First-principles data

tin adatom on iron (100) by RPBE -> adatom–Fe bond length (shortest) at the most stable site 2.70 Å, Δz from the clean surface's topmost atom, at the most stable binding site 1.65 Å, Bader charge at the most stable site -0.14 e, magnitude of the adatom's Hirshfeld magnetic moment (spin only) at the lowest-energy site 0.22 μ_B